Computed values

Within LAK on r2SCAN geometries, α-Ga₂O₃ (R-3c) with 1.56 at.% of the Ga sublattice occupied by Ta (6.5×10^20 cm^-3) (periodic array of neutral dopants, at the undoped r2SCAN lattice, site symmetry 1, no spin-orbit coupling) (remark: not checked against measurements; another form is close in energy, and other methods may prefer it) is found to have a share of the conduction band edge on Ta of 1.8 % and a spin splitting of the conduction band edge (minority minus majority) of 0.012 eV.